First-principles data

With r2SCAN+rVV10, we obtain for Br1 Ca1 H1 S1 (#186) a volume of 24.3 Å3/atom.

With DFT-r2SCAN, we obtain for RbNi(CN)2Br (I4/mmm) a volume of 20.6 Å3/atom.